Computed values

Q: What does DFT-r2SCAN give for AlMgPt6 (P4/mmm, tetragonal)?
A: The interband contribution to ε2 at 0.5 eV is 42, the interband contribution to ε2 at 0.75 eV is 33, the interband contribution to ε2 at 1 eV is 30, the interband contribution to ε2 at 1.25 eV is 27, the interband contribution to ε2 at 1.5 eV is 29 and the interband contribution to ε2 at 2 eV is 28.

Task: estimate the r2SCAN+rVV10 result for GeSb4Te4 (P-3m1, trigonal).
Answer: interband contribution to ε2 at 3 eV 12 and interband contribution to ε2 at 5 eV 3.3

Task: estimate the DFT-r2SCAN result for HfPt2Zn (I4/mmm).
Answer: interband contribution to ε2 at 0.5 eV 55, interband contribution to ε2 at 0.75 eV 39, interband contribution to ε2 at 1 eV 39, interband contribution to ε2 at 1.25 eV 32, interband contribution to ε2 at 1.5 eV 25 and interband contribution to ε2 at 2 eV 25

Q: What does DFT-r2SCAN give for CuIrZn2 (P4/mmm, tetragonal)?
A: The interband contribution to ε2 at 0.5 eV is 52, the interband contribution to ε2 at 0.75 eV is 45, the interband contribution to ε2 at 1 eV is 36, the interband contribution to ε2 at 1.25 eV is 21, the interband contribution to ε2 at 1.5 eV is 15 and the interband contribution to ε2 at 2 eV is 13.